r2SCAN+rVV10, averaged at 300 K predicts that YP12I3 (P-1) has a mean hole effective mass m<sub>h</sub>* of 0.32 m_0.

r2SCAN, averaged at 300 K gives cubic HgAl<sub>2</sub>O<sub>4</sub> (Fd-3m) a mean hole effective mass m<sub>h</sub>* of 1.16 m_0.